[transition-state theory on HSE06-D3(BJ)//r2SCAN+rVV10 with a ωB97M-V cluster correction] H-covered Ge(001)-2×1, reaction Sn (second layer) + Ge (top layer) → Sn (top layer) + Ge (second layer) (direct exchange between the top two layers; the two bonded atoms swap places directly, with no adatom or vacancy to help), 2.56 nm² cell (remark: not checked against measurements): base-10 logarithm of the barrier-crossing rate constant in s⁻¹ at 300 °C = -14.3, base-10 logarithm of the barrier-crossing rate constant in s⁻¹ at 400 °C = -10.0, base-10 logarithm of the barrier-crossing rate constant in s⁻¹ at 500 °C = -6.9